Simulation summary

[r2SCAN meta-GGA] P at the Σ9 symmetric tilt GB in fcc Cu with boundary plane (221) and tilt axis [1-10], dopant on Cu site, 1.3 dopant atoms/nm²: nearest-neighbour P–Cu spacing (minimum) = 2.30 angstrom, q_Bader(P solute) = -0.61 e, Δδn (normal expansion, relative to clean GB) = -0.02 angstrom
[r2SCAN meta-GGA] copper dialuminide (CuAl2) (space group I4/mcm, #140), P at a vacancy trap on the Al sublattice, phosphorus with 2 Cu and 4 Al in its coordination shell: nearest P–Cu separation = 2.38 angstrom, nearest P–Al separation = 2.44 angstrom, off-center displacement of P from the vacancy at the nearest ideal Al site = 0.89 angstrom